formula & space group & theory & result \\
\hline
Ge1 In1 Sr1 Zn2 & No. 107 & r2SCAN & quadrupole coupling size (Zn) 9.56 MHz; highest NQR line (Zn) 2.82 MHz; field gradient Vzz (In) -0.33 ×10²¹ V/m²; field gradient's asymmetry (In) 0.00; quadrupole coupling size (In) 6.18 MHz; highest NQR line (In) 1.03 MHz \\
KGdBeSe3 & Cmcm & r2SCAN+rVV10 & quadrupole coupling size (Gd) 257 MHz; highest NQR line (Gd) 130 MHz; field gradient Vzz (Be) -0.39 ×10²¹ V/m²; field gradient's asymmetry (Be) 0.48; quadrupole coupling size (Be) 0.494 MHz; highest NQR line (Be) 0.256 MHz \\
Ag3 In4 La2 Mg1 & No. 115 & r2SCAN & quadrupole coupling size (Mg) 3.36 MHz; highest NQR line (Mg) 1.01 MHz \\
Ti2ICl5 & Amm2 & r2SCAN+U+rVV10 & quadrupole coupling size (I) 420 MHz; highest NQR line (I) 115 MHz \\
CaMnNiAs2 & I-4m2 & r2SCAN & quadrupole coupling size (Mn) 15.2 MHz; highest NQR line (Mn) 4.56 MHz; field gradient Vzz (Ni) 1.23 ×10²¹ V/m²; field gradient's asymmetry (Ni) 0.00; quadrupole coupling size (Ni) 4.83 MHz; highest NQR line (Ni) 2.42 MHz \\
Ba1 Ni1 Rh2 & No. 160 & r2SCAN & quadrupole coupling size (Ni) 9.67 MHz; highest NQR line (Ni) 4.84 MHz \\
I3 K1 Li1 Tl1 & No. 11 & r2SCAN+rVV10 & quadrupole coupling size (Li) 0.037 MHz; highest NQR line (Li) 0.020 MHz; field gradient Vzz (Tl) 1.95 ×10²¹ V/m²; field gradient's asymmetry (Tl) 0.67 \\
Ag8 Sc1 Zn2 & No. 12 & r2SCAN & quadrupole coupling size (Zn) 3.67 MHz; highest NQR line (Zn) 1.03 MHz \\
ScMg2In & P4/mmm & r2SCAN & quadrupole coupling size (Mg) 4.02 MHz; highest NQR line (Mg) 1.18 MHz; field gradient Vzz (In) 9.32 ×10²¹ V/m²; field gradient's asymmetry (In) 0.00; quadrupole coupling size (In) 174 MHz; highest NQR line (In) 29.0 MHz \\
As1 Ca2 Cr1 O6 & No. 11 & r2SCAN+U & quadrupole coupling size (As) 93.0 MHz; highest NQR line (As) 46.5 MHz \\
Zr6PdBi2 & P-62m & r2SCAN & quadrupole coupling size (Bi) 52.7 MHz; highest NQR line (Bi) 8.78 MHz \\
CaNiSc4O8 & R3m & r2SCAN+U & quadrupole coupling size (Ni) 1.75 MHz; highest NQR line (Ni) 0.873 MHz \\